amorphous Ga-Zn oxide (Ga:Zn = 1:1), Zn atom (neighbours O at 1.96, 1.99 and 2.10 Å; H at 1.57 Å; nearest metal Zn at 2.59 Å; 1.57 Å from the defect) at interstitial H (charge -1; as H on metal; nearest metals Zn at 1.6 Å, Zn at 2.0 Å, Zn at 3.2 Å, Ga at 3.2 Å and Zn at 3.5 Å); HSE06 on r2SCAN geometries (remark: such values missed their lab check; a learned potential made the glass; usually not the lowest form at this charge); ⁶⁷Zn quadrupole coupling constant (C_Q): -33.6 MHz; quadrupolar asymmetry: 0.83